Calculated properties

Formula & System & Method & Remark & Result \\
\hline
interstitial H in amorphous In-Al oxide (In:Al = 2:1) & mean over sites & DD-PBE0 & a learned potential made the glass; not checked against measurements; only 6 of 12 sites gave a value; in r2SCAN it would probably ionise first at most sites; a larger cell would probably lower r2SCAN's barrier at some sites & minimum one-step migration barrier of H from a metal cation to a lattice oxygen, giving OH, in the -1 charge state 1.11 eV \\
O interstitial in amorphous Ga-Zn-O (Ga:Zn = 1:5) & average over sites & DD-PBE0 & a learned potential made the glass; not checked against measurements; it may sooner change its charge at some sites; a lower hop is often missed & lowest single-hop barrier (charge -2, the spare oxide ion moves on) 0.81 eV \\
oxygen vacancy in amorphous indium–hafnium oxide (In:Hf atomic ratio 5:1) & mean over 7 sampled sites, local environment of O: 3 In + 1 Hf & HSE06 & a learned potential made the glass; not checked against measurements & E$_m$,min for one vacancy hop, q = +2 0.44 eV \\
amorphous indium gallium zinc oxide (In:Ga:Zn = 10:1:1 in atomic ratio) with interstitial fluorine & average over sites & HSE06 & a learned potential made the glass; not checked against measurements; a lower hop is often missed; one hop doesn't show how mobile it is; the sites that gave a value needn't be typical & lowest barrier to a single site-to-site hop of F, q = -1 1.16 eV \\
amorphous indium gallium zinc oxide (In:Ga:Zn = 2:2:1 in atomic ratio) with interstitial fluorine & mean over 4 sites with 2 In + 1 Zn around the defect's anion & HSE06 & a learned potential made the glass; not checked against measurements; a lower hop is often missed; one hop doesn't show how mobile it is & lowest barrier to a single site-to-site hop of F, q = -1 1.27 eV \\
interstitial H in amorphous In-Ge oxide (In:Ge = 5:1) & mean over sites & HSE06 (relaxed in HSE06) & a learned potential made the glass; not checked against measurements; only 5 of 18 sites gave a value; in r2SCAN it would probably ionise first at some sites & minimum one-step migration barrier of H from a metal cation to a lattice oxygen, giving OH, in the -1 charge state 0.64 eV \\
O_i in a-InGaZnO$_4$ (quench rate 270 K/ps) & average over sites & DD-PBE0 & a learned potential made the glass; not checked against measurements; it may sooner change its charge at most sites; a lower hop is often missed & lowest single-hop barrier (charge 0, the O-O bond passes to another pair of O) 1.51 eV \\
V_O defect in amorphous Al-Sn-Zn oxide, Al/Sn/Zn = 1/2/4 & average over sites & HSE06 & a learned potential made the glass; not checked against measurements; in r2SCAN it would probably ionise first at most sites; a larger cell would probably lower r2SCAN's barrier at some sites & E$_m$,min for one vacancy hop, q = 0 1.48 eV \\